When vacancy-mediated migration of Ti in tantalum disilicide (TaSi2) (space group P6_222) (Ta-substitutional, in a pair with V_Ta, rich limits at Δμi = 0 or zero vacancy formation energy, whichever is reached first, without other compounds) is calculated with optB86b-vdW on r2SCAN geometries (remark: the same calculation in r2SCAN missed its lab check; an upper bound; diffusion in real samples may be far faster), the Q with thermal equilibrium vacancies (Ta-rich limit) is 8.46 eV and the Q with thermal equilibrium vacancies (Si-rich limit) is 7.10 eV. When vacancy-mediated migration of Ag in Ti2CN (space group I4_1/amd) (ordered-alloy cell, substitutional defect at Ti as a complex with a Ti monovacancy) is calculated with optB86b-vdW on r2SCAN geometries (remark: the same calculation in r2SCAN missed its lab check; diffusion in real samples may be far faster), the Ea for diffusion, equilibrium cv, vs. bulk Ti is 9.30 eV. When Na migration by the vacancy mechanism in Al3Sc (space group Pm-3m) (on Al's site, paired with a vacancy of Al, rich limits set by the pure elements or spontaneous vacancies, ignoring other compounds) is calculated with optB86b-vdW on r2SCAN geometries (remark: the same calculation in r2SCAN missed its lab check; diffusion in real samples may be far faster), the Q with thermal equilibrium vacancies (Al-rich limit) is 2.41 eV and the Q with thermal equilibrium vacancies (Sc-rich limit) is 1.77 eV. We ran RPBE on r2SCAN geometries on vacancy-mediated migration of Si in nickel monoaluminide (NiAl) (space group Pm-3m) (Al-substitutional, in a pair with V_Al, rich limits at Δμi = 0 or zero vacancy formation energy, whichever is reached first, without other compounds) (remark: the same calculation in r2SCAN missed its lab check; an upper bound; diffusion in real samples may be far faster) and found that its Q with thermal equilibrium vacancies (Ni-rich limit) is 2.39 eV and its Q with thermal equilibrium vacancies (Al-rich limit) is 3.43 eV. We ran PBEsol on r2SCAN geometries on Ru diffusion via vacancies in elemental ruthenium (Ru) (space group P6_3/mmc) (diffusion of a constituent element) and found that its activation energy of diffusion with equilibrium vacancies is 5.45 eV. When vacancy-mediated migration of Cu in molybdenum monophosphide (MoP) (space group P-6m2) (Mo-substitutional, in a pair with V_Mo, rich limits at Δμi = 0 or zero vacancy formation energy, whichever is reached first, without other compounds) is calculated with r2SCAN (remark: this method missed its lab check; a structure wasn't relaxed in its final electronic state; a saddle isn't fully relaxed; diffusion in real samples may be far faster), the Q with thermal equilibrium vacancies (Mo-rich limit) is 5.98 eV and the Q with thermal equilibrium vacancies (P-rich limit) is 4.57 eV. We ran r2SCAN on vacancy-mediated migration of Si in tungsten monocarbide (WC) (space group P-6m2) (W-substitutional, in a pair with V_W, rich limits at Δμi = 0 or zero vacancy formation energy, whichever is reached first, without other compounds) (remark: this method missed its lab check; diffusion in real samples may be far faster) and found that its Q with thermal equilibrium vacancies (W-rich limit) is 9.00 eV and its Q with thermal equilibrium vacancies (C-rich limit) is 8.54 eV. We ran PBEsol on r2SCAN geometries on Nb migration by the vacancy mechanism in Nb2N (space group P-31m) (self-diffusion, rich limits set by the pure elements or spontaneous vacancies, ignoring other compounds) (remark: the same calculation in r2SCAN missed its lab check; diffusion in real samples may be far faster) and found that its Q with thermal equilibrium vacancies (Nb-rich limit) is 6.39 eV and its Q with thermal equilibrium vacancies (N-rich limit) is 4.78 eV. When vacancy-mediated migration of Ag in copper (Cu) (space group Fm-3m) (substituting for Cu, as a complex with a vacant Cu site) is calculated with RPBE on r2SCAN geometries (remark: the same calculation in r2SCAN missed its lab check on differences between solutes), the activation energy of diffusion with equilibrium vacancies is 1.51 eV and the activation energy for diffusion with a frozen-in vacancy concentration is 0.54 eV. When vacancy-mediated migration of Ag in copper dialuminide (CuAl2) (space group I4/mcm) (Al-substitutional, in a pair with V_Al, rich limits at Δμi = 0 or zero vacancy formation energy, whichever is reached first, without other compounds) is calculated with optB86b-vdW on r2SCAN geometries (remark: the same calculation in r2SCAN missed its lab check; diffusion in real samples may be far faster), the Q with thermal equilibrium vacancies (Cu-rich limit) is 1.57 eV and the Q with thermal equilibrium vacancies (Al-rich limit) is 1.81 eV. We ran r2SCAN on Co migration by the vacancy mechanism in Re (space group P63/mmc) (on Re's site, paired with a vacancy of Re) (remark: this method missed its lab check on differences between solutes) and found that its activation energy of diffusion with equilibrium vacancies is 4.94 eV and its activation energy for diffusion with a frozen-in vacancy concentration is 1.69 eV. We ran PBEsol on r2SCAN geometries on vacancy-mediated migration of Si in AlTi2C (space group P6_3/mmc) (substituting for Al, as a complex with a vacant Al site) (remark: the same calculation in r2SCAN missed its lab check; diffusion in real samples may be far faster) and found that its Ea for diffusion, equilibrium cv, vs. bulk Al is 3.83 eV.